First-principles data

Task: estimate the r²SCAN+rVV10 result for the (110) surface plane of cubic Al2RhLi (space group Fm-3m, no. 225).
Answer: surface energy per unit area 1.6 J/m²

Q: What does r2SCAN meta-GGA give for orthorhombic Ti2Zr2Hf4N9 (space group Immm, no. 71)?
A: The calculated bandgap is 0.0 eV.